Calculated properties

When Ag5I4Cl (R3m) is calculated with the study of doping limits (r2SCAN+rVV10, against HSE06's band edges), the n-type doping limit below the conduction-band bottom is 1.68 eV and the p-type doping limit above the valence-band top is -0.17 eV.